Simulation summary

compound; space group; functional; remark; bulk over shear modulus; longitudinal sound speed [km/s]; transverse sound speed [km/s]; mean sound speed [km/s]; Debye temperature [K]; minimum lattice thermal conductivity [W/(m K)]
Sr3TiV2O9; C2; r²SCAN+U; -; 1.55; 7.85; 4.62; 5.12; 673; 1.8
Ir2TiAl; P4/mmm; r2SCAN; metallic, and in good metals electrons carry most of the heat; 2.10; 5.49; 2.96; 3.31; 407; 1.1